{"compound": "trigonal Ca₃AuSn₃Ge₂", "space_group": "P31m, trigonal", "system": "Na_{Ca} center, 1 in 9", "method": "HSE06", "substitution energy [eV]": 1.16}
{"compound": "tetragonal HfSe", "space_group": "I4₁md, tetragonal", "method": "PBEsol", "volume [Å³/atom]": 18.8}